First-principles data

## Ge3Si(11-20) surface (No. 156), 11.9 Å film with H-terminated surfaces
PET-MAD-S 1.6 (machine-learned potential) results
surface formation energy with respect to the bulk and H2 molecules: 0.381 J m-2

## SnSi2Ge3(010) surface (No. 44), 12.1 Å film with H-terminated surfaces
AM05 results
remark: doubtful: it includes the strain energy of another functional's geometry
surface formation energy with respect to the bulk and H2 molecules: 0.175 J m-2

## 3C-silicon carbide(110) surface (No. 216), 10.8 Å film with H-terminated surfaces
PBEsol results
surface formation energy with respect to the bulk and H2 molecules: -0.045 J m-2

## Sn2Ge3(100) surface (No. 12), 18.7 Å film with H-terminated surfaces
MACE-MPA-0 (machine-learned potential) results
surface formation energy with respect to the bulk and H2 molecules: 0.375 J m-2